Computed values

- TeSe3O8 in Ama2, uniaxially strained by -1% along [010]: rVV10 (remark: without LO-TO splitting) maximum zone-center phonon frequency (no LO-TO splitting) 834 cm⁻¹
- Co2CaSi2 in I4/mmm, (001) biaxial strain, ε = -2.4%: PBEsol (remark: without LO-TO splitting) maximum zone-center phonon frequency (no LO-TO splitting) 425 cm⁻¹
- AgInCl4 in I-4, at 3 GPa: HISS+SOC (remark: without LO-TO splitting) maximum zone-center phonon frequency (no LO-TO splitting) 337 cm⁻¹
- dititanium nitride in P-3m1: HSE06 (remark: without LO-TO splitting) maximum zone-center phonon frequency (no LO-TO splitting) 587 cm⁻¹
- Pt2TiZrSi2 in P-4m2, (100)-plane biaxial strain: -2.4%, cell clamped out of plane: r²SCAN+D3(BJ) (remark: without LO-TO splitting) maximum zone-center phonon frequency (no LO-TO splitting) 396 cm⁻¹
- NiMo2 in I4/mcm: EAM (force field) (remark: without LO-TO splitting) maximum zone-center phonon frequency (no LO-TO splitting) 342 cm⁻¹
- Zn3BeSe2Te2 in Pmm2, P = 1.5 GPa: PBEsol (remark: without LO-TO splitting) maximum zone-center phonon frequency (no LO-TO splitting) 488 cm⁻¹
- Ir2Si in P-62m: HISS (remark: without LO-TO splitting) maximum zone-center phonon frequency (no LO-TO splitting) 460 cm⁻¹
- Ni2Nb in Fd-3m: MACE-MPA-0 (machine-learned potential) (remark: without LO-TO splitting) maximum zone-center phonon frequency (no LO-TO splitting) 361 cm⁻¹
- CuLu3O6 in P-1: HSE06 (remark: without LO-TO splitting) maximum zone-center phonon frequency (no LO-TO splitting) 656 cm⁻¹
- Ba2ZnO2I2 in C2/m: PET-MAD-S 1.6 (machine-learned potential) (remark: without LO-TO splitting) maximum zone-center phonon frequency (no LO-TO splitting) 655 cm⁻¹
- Pt6VTa in Cmmm, (001) biaxial strain, ε = +0.8%: PBEsol (remark: without LO-TO splitting) maximum zone-center phonon frequency (no LO-TO splitting) 192 cm⁻¹
- Hg3MgS4 in P-43m: r2SCAN (remark: without LO-TO splitting) maximum zone-center phonon frequency (no LO-TO splitting) 329 cm⁻¹
- Ga3Al3P2Sb4 in P3m1: PBEsol (remark: without LO-TO splitting) maximum zone-center phonon frequency (no LO-TO splitting) 414 cm⁻¹
- HfSiGe2O8 in P2/m: PBEsol (remark: without LO-TO splitting) maximum zone-center phonon frequency (no LO-TO splitting) 844 cm⁻¹
- Rh3W in P63/mmc: BEEF-vdW (remark: without LO-TO splitting) maximum zone-center phonon frequency (no LO-TO splitting) 243 cm⁻¹
- CaCuRuSi2 in I-4m2: MACE-MPA-0 (machine-learned potential) (remark: without LO-TO splitting) maximum zone-center phonon frequency (no LO-TO splitting) 325 cm⁻¹
- Bi2SnHg in I-42d: PBEsol (remark: without LO-TO splitting) maximum zone-center phonon frequency (no LO-TO splitting) 144 cm⁻¹
- HfLi2I6 in R-3: rVV10 (remark: without LO-TO splitting) maximum zone-center phonon frequency (no LO-TO splitting) 229 cm⁻¹
- wurtzite beryllium sulfide in P63mc: r2SCAN (remark: without LO-TO splitting) maximum zone-center phonon frequency (no LO-TO splitting) 610 cm⁻¹
- Rh3IrYCa in R3m, shear strain of +1.2% between the [0001] and [1-100] directions: PBEsol (remark: without LO-TO splitting) maximum zone-center phonon frequency (no LO-TO splitting) 265 cm⁻¹
- Ni2YSi2 in I4/mmm: HSE06 (remark: without LO-TO splitting) maximum zone-center phonon frequency (no LO-TO splitting) 383 cm⁻¹
- Na3TeF in Pm-3m, (001) biaxial strain, ε = -2.4%: HSE12+SOC (remark: without LO-TO splitting) maximum zone-center phonon frequency (no LO-TO splitting) 278 cm⁻¹
- RhTlF6 in R-3: PBEsol (remark: without LO-TO splitting) maximum zone-center phonon frequency (no LO-TO splitting) 511 cm⁻¹